According to PBEsol on r2SCAN geometries, Ag interstitial in a-Na₂Si₂O₅ (charge state +2, E_F at midgap, averaged over the lowest-energy site of each cell) (remark: not checked against measurements; a learned potential made the glass) has a solution energy (against bulk Ag) of 3.84 eV and a solution energy (against a free Ag atom) of 0.75 eV.

According to transition-state theory on HSE06-D3(BJ)//r2SCAN+rVV10, the ligand transfer F* + AlCl3 → Cl* + AlFCl2, which hands Cl to a top Zr atom (originally bonded to 5 F and 3 O) on surface-fluorinated monoclinic ZrO₂(1̄11) (F coverage: 18.0 atoms/nm²) (surface unit cell of 1.33 nm²) (remark: r2SCAN+rVV10 missed its lab check on barriers; a higher saddle may lie on the way; the products lie above the transition state; the starting site has a lower form; the surface is metastable, as it has a lower form) has a log10 of the rate constant of crossing the barrier in s⁻¹ (from the adsorbed state, 150 °C) of 3.2, a log10 of the rate constant of crossing the barrier in s⁻¹ (from the adsorbed state, 250 °C) of 4.9 and a log10 of the rate constant of crossing the barrier in s⁻¹ (from the adsorbed state, 350 °C) of 6.1.

According to PBEsol ΔSCF on r2SCAN+rVV10 geometries, a surface Hf atom (bonded to 7 O, and to F of the adsorbate; 1.9 Å below the adsorbate-free surface's top heavy atom) beside intact adsorbed WF6 on hydroxylated monoclinic HfO₂(1̄11) surface (2.3 terminal OH/nm², 2.3 bridging OH/nm²) (surface coverage 0.76 nm⁻²) (remark: its lab check passed, but had no case like this; its calibration, in a metal, may not carry over; less sure for a transition metal in a compound) has a core-level Hf 4f7/2 binding energy (from the vacuum level of the adsorbate-free surface, calibrated to one measured line) of 21.35 eV.

According to r2SCAN meta-GGA, an O atom (bonded to 4 In at 2.15 to 2.30 Å) in amorphous In2O3 (defect-free, quenched sample 1) (remark: such values missed their lab check; a learned potential made the glass) has a quadrupole coupling C_Q of ¹⁷O of 2.74 MHz and a field-gradient asymmetry η of 0.49.

At the DD-PBE0 on HSE06 geometries level, W on In's site next to a vacancy of In in InGaZnO4 (space group P2/m) (Ga and Zn ordered in rows, charge +1, spin 1/2, on the In site with 6 O at a mean 2.19 Å and the In site with 6 O at a mean 2.19 Å, about C1 symmetry, nucleus: O with 1 Zn at 2.02 Å and 2 In at 2.22 to 2.23 Å, with the most spin) shows an isotropic ¹⁷O hyperfine coupling a of -50.3 MHz, an axial ¹⁷O hyperfine coupling b (A∥ = a + 2b) of -133 MHz, a quadrupole coupling eQVzz/h of ¹⁷O of -14.7 MHz and a net spin on the atom (in its Voronoi cell) of 0.930 electrons.

At the scalar-relativistic MP2 level, an isolated neutral Al–V atom pair (lowest-lying state found, central collision (b = 0), energy in the centre-of-mass frame) (remark: not checked against measurements) shows a distance of closest approach (at 1 eV) of 1.871 Å, a distance of closest approach (at 3 eV) of 1.711 Å, a distance of closest approach (at 10 eV) of 1.417 Å, a distance of closest approach (at 30 eV) of 1.170 Å, a distance of closest approach (at 100 eV) of 0.913 Å and a distance of closest approach (at 300 eV) of 0.652 Å.

At the DD-r2SCAN level, the carbon-gallium pair (Cᵢ–Ga_{Si}) in diamond cubic Si (overall spin moment 0 μB when the defect charge is +1, 1 μB when it is 0, metastable arrangement when it is +1) (remark: one charge would lose its carrier to a band) shows a transition level above valence band (+1/0) of -0.11 eV and a transition level below conduction band (+1/0) of 1.26 eV.

At the r2SCAN+rVV10 level, B2H6 adsorbed on a-Si₂N₂O (NH₂: 1.7 nm⁻², OH: 3.4 nm⁻², NH: 3.4 nm⁻²) (1.18 nm² surface unit cell) (remark: one patch of a glass that a learned potential made; the slab has a lower form) shows a shortest distance from the molecule's B to the surface's H of 2.68 Å and a net Bader charge of the adsorbed molecule of -0.01 e.

At the optB88-vdW//rev-vdW-DF2 level, an adlayer of atomic Ru on Ru(0001) (1.02 nm² cell) (remark: not checked against measurements; lies above a mixture of thinner and denser layers in rev-vdW-DF2) shows a mean formation energy per adsorbate (3.9 per nm², against Ru(s)) of 0.93 eV, a mean formation energy per adsorbate (5.9 per nm², against Ru(s)) of 0.75 eV, a mean formation energy per adsorbate (7.9 per nm², against Ru(s)) of 0.52 eV, a mean formation energy per adsorbate (9.8 per nm², against Ru(s)) of 0.45 eV, a mean formation energy per adsorbate (11.8 per nm², against Ru(s)) of 0.30 eV and a mean formation energy per adsorbate (13.8 per nm², against Ru(s)) of 0.19 eV.

At the PBE0-D3(BJ) level, the gas-phase reaction La(OSiMe3)3 → La(OSiMe3)2 + OSiMe3 shows a La-O distance to the leaving ligand in the reactant of 2.152 Å, a total Wiberg-Mayer bond order to the leaving ligand of 0.97, a relaxed force constant of the bond that breaks of 215 N/m, a Bader charge on the leaving ligand in the reactant of -0.72 e and an electronic dissociation energy to unrelaxed fragments of 535 kJ/mol.

According to r2SCAN meta-GGA, a suspended (100)-oriented film, 0.61 nm in thickness, of cubic ScAl₃ (space group Pm3̄m) (3 atomic layers, Al-terminated on both sides, ordered Cl adlayer of 6 atoms/nm² on the top surface) has a relaxed interlayer spacing (layers 1 and 2 from the top) of 1.971 Å and a relaxed interlayer spacing (layers 2 and 3 from the top) of 2.049 Å.

At the PBEsol on r2SCAN geometries level, silver hopping between interstitial positions in tetragonal Ta₄N₅ (space group I4/m) (remark: not checked against measurements; a lower path may be missing) shows a migration barrier (along [001]) of 4.45 eV, a upper bound on the migration barrier (in all three dimensions) of 4.84 eV and a solution energy at the highest saddle (against bulk Ag) of 8.82 eV.